First-principles data

WRuSi (F$\bar{4}$3m) by PET-OMAD-S (machine-learned potential) → formation enthalpy -0.11 eV/atom
RuIr (P4/mmm) by DFT-PBE → formation enthalpy -0.03 eV/atom
MgCu$_{2}$Ge (Fm$\bar{3}$m) by DFT-PBEsol → formation enthalpy -0.04 eV/atom
Sc$_{2}$AlC$_{2}$ (I4/mmm) by DFT (r2SCAN) → formation enthalpy -0.59 eV/atom
NaS$_{4}$I (I4$_{1}$/amd) by MACE-MPA-0 (machine-learned potential) → formation enthalpy -0.12 eV/atom
K$_{2}$Li$_{2}$TeS (Imma) by PET-OMAD-S (machine-learned potential) → formation enthalpy -1.14 eV/atom
GaBP$_{2}$ (P3m1) by DFT-PBEsol → formation enthalpy -0.15 eV/atom
Si$_{5}$Sn (R32) by DFT-PBEsol → formation enthalpy 0.36 eV/atom
TaZrC$_{2}$ (I4$_{1}$/amd) by WC (remark: doubtful: it includes the strain energy of another functional's geometry) → formation enthalpy -0.84 eV/atom
NaInF$_{2}$ (R$\bar{3}$m) by DFT-PBEsol → formation enthalpy -2.12 eV/atom
ZrVGe$_{2}$ (P4/mmm) by DFT (r2SCAN) (remark: doubtful) → formation enthalpy -0.30 eV/atom
AgBiTe2 (R-3m) by PET-OMAD-S (machine-learned potential) → formation enthalpy -0.14 eV/atom